First-principles data

## dimorphite (As4S3) (space group Pnma)
r2SCAN+D4 results
ρ_calc: 3.49 g/cc
energy above the convex hull of competing phases: 13 meV/atom
experiment: density 3.6 g/cm³ (dimorphite (II), synthetic)

## Mn2GeO4 (space group Cmcm)
r2SCAN+U results
ρ_calc: 4.85 g/cc
energy above the convex hull of competing phases: 19 meV/atom
experiment: Mn2GeO4 (δ, Sr2PbO4 type, Pbam): density 5.68 g/cm³ (X-ray density)